Calculated properties

Within transition-state theory on rev-vdW-DF2//r2SCAN+rVV10, the reaction SiH2(NEt2)2 → SiH2(NEt2)* + NEt2* (SiH2(NEt2)2 = bis(diethylamino)silane) at a full inhibitor layer of butanethiol (bound by BuSH → C4H9S* + ½ H2; 6.1 per nm²) on pristine W(110) (1.48 nm² cell, gas at 10 Pa) (remark: not checked against measurements; from a constrained structure, not a true saddle; the inhibitors move aside, over an unknown barrier; with estimated vibrations) is found to have an Arrhenius activation energy for reaction from the adsorbed state (250 °C) of 9.03 eV, a log10(k/s⁻¹) from the adsorbed state at 250 °C of -74.7 and a log10 of the reaction probability at 250 °C of -90.7.